First-principles data

Q: What does r²SCAN+rVV10 give for Li$_{2}$SbBr$_{6}$ (Pnnm, no. 58)?
A: The net spin moment is 0.00 μB/atom.